Simulation summary

formula	symmetry	case	theory	avg. transverse strain ε_T [%]
2H-SiC	P63mc	-2.25% uniaxial strain along [11-20]	PBEsol	0.323